Computed values

TaNbN2 in P-6m2, neutral Ta-on-Nb antisite, 36-atom cell / PBEsol / average outward movement of the atoms coordinating the defect site: -0.010 Å / maximum host-atom displacement: 0.011 Å
trigonal SnSiC2 in #156, neutral carbon vacancy (next to 1 Si and 3 Sn), 36-atom cell / PBEsol / average outward movement of the atoms coordinating the defect site: -0.102 Å / maximum host-atom displacement: 0.160 Å